Simulation summary

## α-cristobalite SiO2(101) surface with 4.9 single silanol groups per nm², band of the C-H stretch of CH3 bonded to N (the lower in wavenumber of 2 such; 4 modes per cell) at the reacting site after the step O-SiMe3* + Sn(NMe2)4 → O-Sn(NMe2)3* + SiMe3(NMe2) (earlier: SiMe3(NMe2) binds at O-H and loses NMe2 as HNMe2), 1.6 nm² supercell
r2SCAN+rVV10 results
remark: not checked against measurements; the product may have lower forms
IR intensity per cell with the field normal to the surface: 130 km/mol

## (0001) surface of β-Si3N4 bearing 6.0 NH2 and 6.0 NH per square nanometer, band of the N-H stretch of hydrogen-bonded NH2 bonded to Hf and Si (one mode per cell) at the reacting site after the step N-H* + HfBr4 → N-HfBr3* + HBr, 1.5 nm² supercell
r2SCAN+rVV10 results
remark: not checked against measurements; the product may have lower forms
IR intensity per cell with the field normal to the surface: 13 km/mol

## clean Si(001)-2×1, band of the symmetric Ge-Si stretch of SiH2 bonded to two Ge (one mode per cell) at the reacting site after the step SiH2(g) → SiH2* (at the two atoms of one dimer (bare Ge and bare Ge)), 2.4 nm² cell
r2SCAN+rVV10 results
remark: not checked against measurements; the product may have lower forms
IR intensity per cell with the field normal to the surface: 0.5 km/mol